## transition state of the gas-phase protolysis Nb((CH3)3CN)(N(CH3)2)3 + (CH3)2NNH2 → Nb(CH3N(CH3)NH)((CH3)3CN)(N(CH3)2)2 + HN(CH3)2, singlet path
ωB97X-D3(BJ) results
magnitude of the imaginary frequency: 1034 cm-1
total Hirshfeld charge on the first reactant's atoms: -0.06 e

## activated complex in the gas-phase protolytic reaction between RuO(OH)₂F₂ and H₂O that yields RuO(OH)₃F and HF, singlet path
ωB97X-D3(BJ) results
magnitude of the imaginary frequency: 588 cm-1
total Hirshfeld charge on the first reactant's atoms: -0.07 e

## first-order saddle point in the aqueous H₃O⁺ acid hydrolysis of the Ti-O bond of the Ti(OH)₃-OTi(OH)₃ cluster modelling TiO₂, 3 further explicit waters, etchant at 1 mol/L, hydrolysis; at this point: Ti-O breaks
B3LYP-D4/C-PCM results
magnitude of the imaginary frequency: 44 cm-1

## transition state of the gas-phase oxidative addition TaHCp2 + GeH4 → TaH2(GeH3)Cp2, triplet path, step 1 of 2
ωB97X-D3(BJ) results
magnitude of the imaginary frequency: 251 cm-1
total Hirshfeld charge on the first reactant's atoms: -0.02 e
net spin population on the first reactant's atoms: 1.82

## the transition state of the gas-phase protolysis Ti(OH)3Cl + H2O → Ti(OH)4 + HCl, singlet path
ωB97X-D3(BJ) results
magnitude of the imaginary frequency: 563 cm-1
total Hirshfeld charge on the first reactant's atoms: -0.05 e

## transition state of the gas-phase reaction Hf(MeCp)2(CH3)2 + Si(OH)(CH3)(OSiH3)2 → Hf(OSi(CH3)(OSiH3)2)(MeCp)(CH3)2 + MeCpH, singlet path; second reactant: a molecular model of a silanol beside a methyl; surface modeled: a low-k organosilicate; MeCpH: 1-methylcyclopentadiene
ωB97X-D3(BJ) results
magnitude of the imaginary frequency: 1251 cm-1
total Hirshfeld charge on the first reactant's atoms: 0.07 e

## transition state of the gas-phase protolysis Pt(MeCp)(CH3)2I + HI → Pt(MeCp)(CH3)I2 + CH4, singlet path, step 1 of 2
ωB97X-D3(BJ) results
magnitude of the imaginary frequency: 1030 cm-1
Pt-H distance (additional bond between the two reactants): 1.93 Å
Pt-H Mayer bond order (additional bond between the two reactants): 0.16
total Hirshfeld charge on the first reactant's atoms: 0.40 e

## transition state of the gas-phase abstraction Ru(cymene)(tmm) + CH3 → Ru(cyclo[C(CH(CH3)2)CHCHC(CH2)CHCH])(tmm) + CH4, doublet path; cymene: p-cymene, tmm: trimethylenemethane
ωB97X-D3(BJ) results
magnitude of the imaginary frequency: 1801 cm-1
total Hirshfeld charge on the first reactant's atoms: 0.00 e
net spin population on the first reactant's atoms: 0.49